rev-vdW-DF2 run on TiNbAl₄ (F-43m, no. 216) finished: lowest optical phonon at the zone centre (negative if imaginary) = 107.3 cm⁻¹
PET-OMAD-S (machine-learned potential) run on W₂RuAl (Cmmm, no. 65) (remark: without LO-TO splitting) finished: highest zone-center phonon = 350 cm-1
SCAN+rVV10 run on B2 VRu finished: density of states within about 0.2 eV of the Fermi level = 1.442 states/eV per atom, mean Fermi velocity = 3.280 10⁵ m/s
r²SCAN+D3(BJ) run on Bi₃AlTe₆ (R3m, no. 160) finished: theoretical smallest direct gap = 0.956 eV
LAK run on Sc₃InS (Pm-3m, no. 221) finished: volume = 22.9 Å³/atom
PET-OMat-S (machine-learned potential) run on Sc₂MoAl₃ (R-3m, no. 166) finished: shear modulus (Hill average) = 59.85 GPa, Young's modulus (Hill average) = 150.0 GPa, elastic constant C11 = 168.0 GPa, elastic constant C12 = 54.10 GPa, elastic constant C13 = 64.61 GPa, elastic constant C33 = 217.0 GPa
DFT (PBEsol) run on SrAgSCl (P4/nmm, no. 129), uniaxial strain ∥ [001]: +1.2% (remark: without LO-TO splitting) finished: highest zone-center phonon = 271 cm-1
hybrid DFT (HSE06) run on NbRuAs (F-43m) finished: theoretical band gap = 1.05 eV